formula; case; method; remark; result
HfO2(-111) (monoclinic, hydroxylated, terminal OH 2.3/nm², bridging OH 2.3/nm²); "band of the bend of OH bonded to two Hf (the highest in wavenumber of 4 such; one mode per cell) at the reacting site after the step O-H* + Si(nPr)Cl3 → O-Si(nPr)Cl2* + HCl, 1.3 nm² cell"; rev-vdW-DF2; "not checked against measurements; the product may have lower forms"; absolute IR intensity A per cell (E-field perpendicular to the surface) 2.6 km/mol
K substituted at the Mo position in non-crystalline Mo2C; mean over sites; r²SCAN; a learned potential made the glass; "electrons lost by K according to Bader charge analysis 0.48 e; V_Bader(K) 12.8 Å³; on-site magnetic moment of K 0 Bohr magnetons; distance from K to its nearest neighbor 2.52 angstrom"
gas-phase ligand-exchange reaction AlH(CH3)Cl + SiH4 → AlH2Cl + SiH3CH3; -; CCSD(T)//ωB97X-D3(BJ); not checked against measurements; H(products) − H(reactants) at 298 K 8.8 kJ/mol
non-crystalline In-Zn oxide of metal composition In:Zn = 1:2; "O atom (bonded to 2 In and 2 Zn; 2.86 Å from the defect) at an O vacancy holding one H (charge +1; as H on metal; the missing O was bonded to 2 In and 2 Zn; nearest metals Zn at 1.9 Å, In at 2.0 Å, Zn at 2.3 Å, In at 2.4 Å and Zn at 3.3 Å)"; r²SCAN; "such values missed their lab check; a learned potential made the glass; the sign means little, as η is near 1"; "oxygen-17 quadrupolar coupling C_Q 2.14 MHz; EFG asymmetry parameter η 0.98"